a-HfO$_{2}$ with an OH site density of 6.7 sites/nm², reaction OH* + Si(nBu)(OH)3 → C4H11O3Si* + H2O (Si(nBu)(OH)3 = butyltrihydroxysilane), at a gas pressure of 10 Pa, in a 1.19 nm² simulation cell by transition-state theory on HSE06-D3(BJ)//r2SCAN+rVV10 (remark: r2SCAN+rVV10 missed its lab check on sticking probabilities; a lower path may exist; one patch of a glass that a learned potential made; with estimated vibrations) → Arrhenius activation energy of the reaction from the adsorbed state (250 °C) 0.39 eV, log10 of the rate constant of the reaction from the adsorbed state in s⁻¹ (250 °C) 9.0, log10 of the reverse rate constant in s⁻¹ (250 °C) 7.5, log10 of the reaction probability per collision (250 °C) 0.0
Cu_3 on H-terminated α-cristobalite SiO$_{2}$(101) (Si-H density 4.9 nm⁻²), without surface reaction by rev-vdW-DF2 (remark: the same calculation in r2SCAN+rVV10 missed its lab check; rests on an intact structure that is metastable against reacting with the surface; the flat form may be barely stable, or a saddle) → energy of the heaped or upright form less the flat-lying form 0.08 eV
reaction CpH* → (Cp)* + H* on Si-terminated MnP-type RhSi(011) (axes b < a < c) by optB88-vdW//rev-vdW-DF2 (remark: the same calculation in rev-vdW-DF2 missed its lab check) → activation barrier from the adsorbed reactant 1.15 eV, energy of the transition state relative to the gas-phase reactant -0.60 eV
low-density a-InGaZnO$_{4}$ model with ρ = 5.53 g·cm⁻³, O atom (bonded to 1 In, 1 Ga and 1 Zn; 3.85 Å from the defect) at an O vacancy holding two H (charge +2; as one H on metal and a hydroxyl; the missing O was bonded to 1 In and 2 Ga; nearest metals Ga at 1.7 Å, In at 2.2 Å, Ga at 2.5 Å, Zn at 3.0 Å and Ga at 3.5 Å) by HSE06 on r2SCAN geometries (remark: such values missed their lab check; a learned potential made the glass) → quadrupole coupling C_Q of ¹⁷O 5.86 MHz
β-silicon nitride (space group P6$_{3}$/m, hexagonal), Fe$_{\mathrm{Si}}$ defect, charge +1, spin 5/2, about Cs symmetry, nucleus: N with 2 Si at 1.70 to 1.72 Å and 1 Fe at 1.84 Å, 1.84 Å from the atom with the most spin, mean of 2 alike by r2SCAN on HSE06 geometries (remark: a state with opposed spins is lower; not HSE06's ground state) → quadrupole coupling eQVzz/h of ¹⁴N -1.03 MHz, net spin on the atom (in its Voronoi cell) 0.165 electrons
an isolated pair of neutral C and Sc atoms, lowest electronic state found, the interaction energy over the bare nuclei's repulsion by scalar-relativistic r2SCAN (remark: not checked against measurements) → screening function (0.8 Å apart) 0.0269, screening function (0.9 Å apart) 0.0167, screening function (1 Å apart) 0.0100, screening function (1.1 Å apart) 0.00560, screening function (1.2 Å apart) 0.00264, screening function (1.3 Å apart) 0.000554
CF$_{2}$BrCF$_{2}$Br → CF$_{2}$BrCFBr + F (gas phase), parent molecule: 1,2-dibromotetrafluoroethane by r2SCAN-D4//ωB97X-D3(BJ) (remark: not checked against measurements) → bond dissociation energy at 0 K 4.73 eV
copper (space group Fm$\bar{3}$m, cubic), single B-step kink (close-packed step, triangular microfacet) on (111), using the kinked (9 11 5) surface without reconstruction, kink separation 6.3 Å, terraces of width 7.3 Å by RPBE on rescaled PBEsol geometries (remark: the same calculation in r2SCAN+rVV10 missed its lab check; not converged with the slab's thickness or the k-mesh) → kink formation energy 119 meV, mean distance between thermal kinks (estimated at 25 °C for independent kinks) 13 nm, mean distance between thermal kinks (estimated at 200 °C for independent kinks) 2.6 nm, mean distance between thermal kinks (estimated at 400 °C for independent kinks) 1.2 nm
NbCl5 adsorbed on Si(100)-(2×1), with one H on each dimer atom, coverage 0.85 per nm², intact by RPBE-D3//r2SCAN+rVV10 (remark: not checked against measurements) → adsorption energy (negative if bound) -0.67 eV
Al/Ru-terminated RuAl(110) with one Ru atom 2.1 Å below the surface replaced by Cl by RPBE on rescaled rev-vdW-DF2 geometries (remark: the same calculation in rev-vdW-DF2 missed its lab check on pure metals) → substitution energy (Cl taken from gaseous HCl minus ½ H2, Ru returned to solid Ru) 3.66 eV, segregation energy (from the like site 4.2 Å deep, negative if this site is favored) -0.19 eV
H_i in a-In-Ga-Zn-O (In:Ga:Zn = 1:2:1), 171-atom supercell, sample 2, E$_{F}$ at the CBM, referenced to ½H$_{2}$ by HISS (remark: a learned potential made the glass; the activation energy is too high, to judge by measurements; the highest saddle's energy is only estimated) → lowest formation energy plus long-range migration barrier (charge +1) 0.58 eV
α-gallium nitride, P$_{\mathrm{N}}$ defect, charge +1, spin 1/2, about C1 symmetry, nucleus: Ga with 3 N at 1.92 to 1.93 Å and 1 P at 2.23 Å, 2.23 Å from the atom with the most spin by HSE06 → quadrupole coupling eQVzz/h of ⁶⁹Ga 11.6 MHz, field-gradient asymmetry η 0.41, net spin on the atom (in its Voronoi cell) 0.002 electrons, net s spin on the atom (in its PAW sphere) -0.003 electrons, net p spin on the atom (in its PAW sphere) -0.003 electrons, net d spin on the atom (in its PAW sphere) 0.006 electrons
W(CO)$_{6}$ on the 0.5 ML threefold-O (2×1) precovered Mo(110) surface, coverage 0.89 × 10¹⁴ cm⁻², molecular state by vdW-DF2 (remark: not checked against measurements; at best metastable, as a reacted form is lower in r2SCAN+rVV10) → adsorption energy (negative if bound) 0.28 eV
bare Co(0001), surface Co atom (bonded to 9 Co, and to N and 3 Si of the adsorbate; level with the adsorbate-free surface's top heavy atom) beside reacted trisilylamine (split into H8NSi3 (on Co) and H (on Co)), coverage 1.19 per nm² by r2SCAN on r2SCAN+rVV10 geometries (remark: other products may be lower) → Bader charge of Co (ground state) 0.14 e, Bader charge of Co (with the core hole, counting its charge) 0.03 e, local spin moment of Co (ground state) 1.82 μB, local spin moment of Co (with the core hole) 0.53 μB
amorphous layers of HfO$_{2}$ and SiO$_{2}$ between TiN(001) contacts with 1.7 × 10¹⁴ cm⁻² of additional oxygen, Ti atom (bonded to 5 N at 1.98 to 2.12 Å; in the electrode's outer plane against the amorphous SiO2) in a stack by PBEsol ΔSCF on r2SCAN geometries (remark: atoms' shifts narrowly missed their lab check; one small model of the interface) → core-level Ti 2p3/2 binding energy (from the Fermi level, calibrated to one measured line) 455.69 eV, core-level Ti 2p binding-energy shift (relative to the mean line inside the electrode) 0.12 eV, initial-state part of the Ti 2p shift (relative to the mean line inside the electrode) 0.12 eV, final-state (screening) part of the Ti 2p shift (relative to the mean line inside the electrode) 0.00 eV
amorphous In-Ga mixed oxide with a molar In-to-Ga ratio of 3:1, In atom (bonded to 6 O; 2.57 Å from the defect) at an O vacancy holding two H (charge +2; as one H on metal and a hydroxyl; the missing O was bonded to 3 In; nearest metals In at 1.8 Å, In at 2.2 Å, In at 2.3 Å, In at 3.7 Å and In at 3.7 Å) by HSE06 on r2SCAN geometries (remark: such values missed their lab check, which had only other elements; a learned potential made the glass) → quadrupole coupling C_Q of ¹¹⁵In 206 MHz
the gas-phase reaction BiH2(NHMe) → BiH3 + HN=CH2 by ωB97M(2)//PBE0-D3(BJ) (remark: not checked against measurements) → reaction enthalpy at 298 K 79.2 kJ/mol
amorphous In-Ga-Zn-O (In:Ga:Zn = 2:1:3), metal with a share of the trapped electrons at an O vacancy holding one H (charge -1; with two electrons trapped on metals) by LAK on r2SCAN geometries (remark: such values missed their lab check, which had only other elements; a learned potential made the glass; some sites may ionize in a larger cell; some sites include a lasting rearrangement of the glass; most sites are probably less stable than at charge +1) → size of the quadrupole coupling C_Q of ¹¹⁵In (mean over 8 sites where that is In) 355 MHz, size of the quadrupole coupling C_Q of ¹¹⁵In (lowest of 8 sites where that is In) 223 MHz, size of the quadrupole coupling C_Q of ¹¹⁵In (highest of 8 sites where that is In) 571 MHz, scatter (1σ) of the size of the quadrupole coupling C_Q of ¹¹⁵In (over 8 sites where that is In) 122 MHz
SiHF(ads) on Mo$_{3}$Si(110) with Si termination by RPBE//rev-vdW-DF2 (remark: the same calculation in rev-vdW-DF2 missed its lab check; some starts fell apart, so it may be short-lived) → formation energy (against HF(g), SiH4(g) and H2(g)) -1.53 eV
corundum (alumina), Zn$_{\mathrm{Al}}$ defect, lowest-energy structure taken separately for each charge by HSEsol (remark: the supercell may bias an open shell's anisotropy; not checked against measurements) → lowest principal value of the elastic dipole (positive if it expands the crystal) (charge +1, Fermi level at the valence band top) 4.0 eV, middle principal value of the elastic dipole (positive if it expands the crystal) (charge +1, Fermi level at the valence band top) 4.0 eV, highest principal value of the elastic dipole (positive if it expands the crystal) (charge +1, Fermi level at the valence band top) 11.5 eV
3C-SiC (space group F-43m), Li on C's site, charge +3, Li relaxed off the site, like an interstitial beside a vacancy, no free-carrier scattering, 1e20 defects/cm³ by HSE06 (partly with r2SCAN force constants) + T-matrix and Boltzmann transport (remark: the same calculation in r2SCAN missed its lab check on dopants that give free carriers; may not be converged in the phonon mesh; from a small supercell, whose images affect the defect strongly) → lattice thermal conductivity at 300 K (with only the defect's mass change) 533 W/(m K)
am-Ga$_{2}$O$_{3}$, Ga atom (neighbours O at 1.84, 1.98, 1.98 and 2.01 Å; H at 1.60 Å; nearest metal Ga at 2.92 Å; 1.6 Å from the defect) at an O vacancy holding two H (charge 0; as two H on metals; the missing O was bonded to 3 Ga; nearest metals Ga at 1.6 Å, Ga at 1.8 Å, Ga at 2.7 Å, Ga at 2.8 Å and Ga at 3.4 Å) by LAK on r2SCAN geometries (remark: such values missed their lab check; a learned potential made the glass) → quadrupole coupling C_Q of ⁷¹Ga 4.7 MHz, field-gradient asymmetry η 0.71
the gas-phase dissociative electron attachment e⁻ + InMe2(OCH2CF3) → InMe(OCH2CF3)⁻ + CH3 by PBE0-D3(BJ)//ωB97X-D3(BJ) (remark: not checked against measurements) → thermochemical threshold energy at 0 K 0.58 eV
titanium disilicide (space group Fddd, orthorhombic), boron atoms randomly occupying silicon lattice sites, Si-site fraction 4%, overall site fraction 2.9/100, no phonons, direction-averaged by r2SCAN + Kubo-Greenwood on PBEsol geometries (remark: not checked against measurements; over 15% unsure, as the sampled cells differ; the extrapolation to zero broadening is over 20% unsure) → residual resistivity 8.4 μΩ cm, residual resistivity per defect concentration 2.9 μΩ cm per % of sites